Calculated properties

DFT-r2SCAN run on RbLiBr2 [Immm], (001) surface, 7.7 Å film finished: surface formation energy = 0.24 J/m^2
r2SCAN+rVV10 run on Mg4NiCu [P4/mcc], (101) surface, 8.0 Å film finished: surface formation energy = 1.21 J/m^2
optB88-vdW run on ordered W₀.₅Mo₀.₅Ge(112̄0) slab [P6̄m2, no. 187], 6.3 Å film (remark: doubtful: it includes the strain energy of another functional's geometry) finished: surface formation energy = 1.99 J/m^2
vdW-DF-C09 run on mercury thallium sulfide (HgTl₄S₂) [P1̄, no. 2], (100) slab, 7.8 Å film (remark: doubtful: it includes the strain energy of another functional's geometry) finished: surface formation energy = 0.36 J/m^2
DFT-PBEsol run on strontium indium germanide (Sr₃In₄Ge₂) [C2/m, no. 12], (110) slab, 8.6 Å film finished: surface formation energy = 0.68 J/m^2
DFT-PBEsol run on Mg₂Sc₂Ag₃ intermetallic [R3̄m, no. 166], (0001) slab, 7.1 Å film finished: surface formation energy = 0.78 J/m^2
DFT-PBEsol run on mercury arsenide (HgAs₂) [P3̄m1, no. 164], (101̄1) slab, 8.4 Å film finished: surface formation energy = 0.45 J/m^2
DFT-HSE06 run on Sc3Pt2Sn3 [P-62m], (10-10) surface, 12.8 Å film (remark: doubtful: it includes the strain energy of another functional's geometry) finished: surface formation energy = 1.45 J/m^2